compound & space group & method & result \\
\hline
magnesium gallium oxide (MgGa$_{2}$O$_{4}$) & Cm, No. 8 & r2SCAN & conduction-band effective mass 0.30 m0 \\
quadruple perovskite Cu$_{3}$Mn$_{4}$O$_{12}$Pr & - & r2SCAN+U & absorptive part of the interband relative permittivity at 3 eV 6.1; absorptive part of the interband relative permittivity at 5 eV 6.0 \\
Na$_{3}$Np$_{2}$PuSe$_{6}$ & C2/m, No. 12 & r2SCAN+rVV10 & ⟨q$_{Bader}$⟩(Na) 0.86 e; ⟨q$_{Bader}$⟩(Np) 1.79 e; ⟨q$_{Bader}$⟩(Pu) 1.69 e; ⟨q$_{Bader}$⟩(Se) -1.31 e \\
zinc selenate (ZnSeO$_{4}$) & Cmcm, No. 63 & r2SCAN & energy offset between the first and second valence bands 0.00 eV \\